Simulation summary

PBE run on TaAlSn2O6 in P4/mmm, tetragonal finished: volumetric mass density = 7.285 g/cm^3, mean NN distance = 2.084 Å, lattice parameter a = 3.963 Å, c = 7.859 Å, mean distance d_avg of the 6 nearest atoms from the Al site = 1.961 Å
PBE run on L12 Fe3Pd in Pm-3m, cubic, ferromagnetic (111) sheets with alternating magnetization finished: volumetric mass density = 9.012 g/cm^3, mean NN distance = 2.598 Å
PBE run on GaInSc2O6 in R32, rhombohedral, R32-type order, 100% pairs of dissimilar atoms finished: volumetric mass density = 5.182 g/cm^3, mean NN distance = 2.062 Å, lattice parameter a = 5.337 Å, c = 28.88 Å
PBEsol run on Na7LiO4 in C2/m, monoclinic finished: volumetric mass density = 2.113 g/cm^3, mean NN distance = 2.148 Å, lattice parameter a = 5.733 Å, lattice parameter b = 5.766 Å, c = 11.05 Å, β angle of the conventional unit cell = 94.22 degrees
PBEsol run on SrCeAlO4 in I4mm finished: volumetric mass density = 6.208 g/cm^3, mean NN distance = 2.055 Å, lattice parameter a = 3.717 Å, c = 12.34 Å, mean distance d_avg of the 9 nearest atoms from the Ce site = 2.555 Å
r²SCAN+D3(BJ) run on Ta2I2F11 in C2 finished: volumetric mass density = 5.213 g/cm^3, mean NN distance = 1.998 Å, β angle of the conventional unit cell = 108.5 degrees, mean distance d_avg of the 6 nearest atoms from the Ta site = 1.919 Å
PBEsol run on Zn3As2S2Cl8 in C2/m, monoclinic, at a pressure of 4 GPa finished: volumetric mass density = 3.847 g/cm^3, mean NN distance = 2.331 Å, min. Cl–1NN distance = 2.292 Å, d_max from Cl to its first coordination shell = 2.815 Å, volume change = -25.88 %
PBE+D3(BJ) run on ScSbS3 in C2/m, monoclinic finished: volumetric mass density = 4.196 g/cm^3, mean NN distance = 2.554 Å, lattice parameter a = 13.18 Å, lattice parameter b = 3.579 Å, c = 8.830 Å, β angle of the conventional unit cell = 91.70 degrees